DFT results

Within rev-vdW-DF2, the reaction Mo(CH2CHCH2)3(CH2CHCH)* → Mo(CH2CHCH2)3* + CH2CHCH* on Mo(110) precovered with 9.1 O per nm² (1.75 nm² cell) (remark: this method puts whole depositions too far uphill) is found to have an energy of reaction with all species adsorbed separately of -0.83 eV.

CH3CHCH2* → CH2CHCH2* + H* on Rh(100) was studied in rev-vdW-DF2 (remark: not checked against measurements), where its energy of reaction with all species adsorbed separately equals -0.42 eV.

The reaction BH2* → BH* + H* (decomposition of an adsorbed fragment; the group's H moves to a surface C atom that is bonded to its site) at two bonded surface atoms (C-BH2 and bare C) on otherwise hydrogen-terminated diamond (110) (lateral cell size 1.07 nm²) was studied in HSE06-D3(BJ)//r2SCAN+rVV10 with a ωB97M-V cluster correction (remark: not checked against measurements; other bonds change too; the surface rearranged as it relaxed), where its ΔE equals 0.19 eV.

the Langmuir–Hinshelwood step cyclo[C(CH2O)CHCHCHCH](a) + O(a) → cyclo[C(CHO)CHCHCHCH](a) + OH(a) over Ir(100) was studied in rev-vdW-DF2 (remark: not checked against measurements), where its energy of reaction with all species adsorbed separately equals -0.07 eV.